Calculated properties

RPBE run on ordered Ta₀.₅Nb₀.₅P in Imm2, orthorhombic (remark: doubtful: it includes the strain energy of another functional's geometry) finished: energy relative to the Pmm2 order with 25% unlike pairs = -1.270 meV/atom